First-principles data

ωB97M-V/C-PCM//B3LYP-D4 with no outer waters and a literature proton hydration energy gives the deprotonation of [Au(C2H3O2)(H2O)] to [Au(C2H3O2)(OH)]⁻ and H⁺ in aqueous solution (ligand, in any protonation state: acetate) (remark: the same calculation in ωB97M-V/SMD missed its lab check) a pKa at 25 °C of 3.9.

DLPNO-CCSD(T)/CBS//B3LYP-D4 plus ωB97M-V/SMD solvation with no outer waters and a literature proton hydration energy predicts that the acid dissociation [Zr(C3H3O4)(OH)(H2O)4]²⁺ ⇌ [Zr(C3H2O4)(OH)(H2O)4]⁺ + H⁺ in water (ligand, in any protonation state: malonate) (remark: the same calculation in ωB97M-V/SMD missed its lab check; the method's mean absolute error on like measurements is 4.4 log units) has a pKa at 25 °C of -5.0.

ωB97M-V/SMD//B3LYP-D4 with 12 explicit outer waters gives the aqueous equilibrium [Pb(C3H2O4)(H2O)3] + 2 H2O ⇌ [Pb(C3H2O4)(OH)(H2O)4]⁻ + H⁺ (ligand, in any protonation state: malonate) (remark: this method missed its lab check; the method's mean absolute error on like measurements is 1.6 log units) a pKa at 25 °C of 9.8 and a standard Gibbs energy of reaction at 25 °C of 56.0 kJ/mol.

LC-ωPBE-D3(BJ)/SMD//B3LYP-D4 with no outer waters and a literature proton hydration energy gives [Zr(C2H5NO2)(OH)2(H2O)4]²⁺ = [Zr(C2H4NO2)(OH)2(H2O)3]⁺ + H2O + H⁺ (aqueous) (ligand, in any protonation state: glycinate) (remark: the same calculation in ωB97M-V/SMD missed its lab check; the method's mean absolute error on like measurements is 4.1 log units) a pKa at 25 °C of -0.7.

ωB97M-V/C-PCM//B3LYP-D4 with no outer waters and a literature proton hydration energy gives the aqueous equilibrium [La(C2HO4)(H2O)7]²⁺ ⇌ [La(C2O4)(H2O)7]⁺ + H⁺ (ligand, in any protonation state: oxalate) (remark: the same calculation in ωB97M-V/SMD missed its lab check) a pKa at 25 °C of -2.4.

ωB97M-V/C-PCM//B3LYP-D4 with no outer waters and a literature proton hydration energy predicts that the acid dissociation [TaO(H3SiO4)(OH)3(H2O)]⁻ ⇌ [TaO(H2SiO4)(OH)3(H2O)]²⁻ + H⁺ in aqueous solution (ligand, in any protonation state: silicate) (remark: the same calculation in ωB97M-V/SMD missed its lab check) has a pKa at 25 °C of 15.5.

PBE0-D3(BJ)/SMD//B3LYP-D4 with 12 explicit outer waters gives the aqueous equilibrium [Y(SO4)(H2O)7]⁺ ⇌ [Y(SO4)(OH)(H2O)6] + H⁺ (ligand, in any protonation state: sulfate) (remark: the same calculation in ωB97M-V/SMD missed its lab check; the method's mean absolute error on like measurements is 2.2 log units) a pKa at 25 °C of 5.3.

PBE0-D3(BJ)/SMD//B3LYP-D4 with 12 explicit outer waters predicts that the aqueous equilibrium [Au(C2H8N2)(H2O)2]³⁺ ⇌ [Au(C2H8N2)(OH)(H2O)]²⁺ + H⁺ (ligand, in any protonation state: ethylenediamine) (remark: the same calculation in ωB97M-V/SMD missed its lab check; the method's mean absolute error on like measurements is 2.2 log units) has a pKa at 25 °C of -3.0.

r2SCAN-D4/SMD//B3LYP-D4 with no outer waters and a literature proton hydration energy predicts that H⁺ release from aqueous [Pb(C2H4NO2)(H2O)3]⁺ with elimination of H2O to form dissolved [Pb(C2H4NO2)(OH)(H2O)] (ligand, in any protonation state: glycinate) (remark: the same calculation in ωB97M-V/SMD missed its lab check; the method's mean absolute error on like measurements is 4.0 log units) has a pKa at 25 °C of 7.1.

ωB97M-V/SMD//B3LYP-D4 with no outer waters and a literature proton hydration energy gives the acid dissociation [Co(H3SiO4)(H2O)5]²⁺ ⇌ [Co(H3SiO4)(OH)(H2O)4]⁺ + H⁺ in water (ligand, in any protonation state: silicate) (remark: this method missed its lab check; the method's mean absolute error on like measurements is 4.1 log units) a pKa at 25 °C of -2.9 and a standard Gibbs energy of reaction at 25 °C of -16.6 kJ/mol.

PBE0-D3(BJ)/SMD//B3LYP-D4 with 12 explicit outer waters predicts that the formation of neutral [Bi(C2O4)(OH)(H2O)3] from [Bi(C2O4)(H2O)6]⁺ in aqueous solution with release of H⁺ and 2 H2O (ligand, in any protonation state: oxalate) (remark: the same calculation in ωB97M-V/SMD missed its lab check; the method's mean absolute error on like measurements is 2.2 log units) has a pKa at 25 °C of 4.4.

ωB97M-V/SMD//B3LYP-D4 with 12 explicit outer waters gives the aqueous equilibrium [B(H2PO4)(OH)2(H2O)] ⇌ [B(HPO4)(OH)2]⁻ + H2O + H⁺ (ligand, in any protonation state: phosphate) (remark: this method missed its lab check; the method's mean absolute error on like measurements is 1.6 log units) a pKa at 25 °C of 0.8 and a standard Gibbs energy of reaction at 25 °C of 4.4 kJ/mol.